{"formula": "Heusler HfAu₂In", "xc": "HSE", "electronic density of states near the Fermi level (within about 0.4 eV) [states/eV per atom]": 0.253}